r²SCAN+rVV10 gives La4SiBiSe2 (P2/m) an ε_2^inter(3 eV) of 8.4 and an ε_2^inter(5 eV) of 8.1. DFT (r2SCAN) predicts that Y2RuCu (P4/mmm) has an ε_2^inter(3 eV) of 7.0 and an ε_2^inter(5 eV) of 9.6.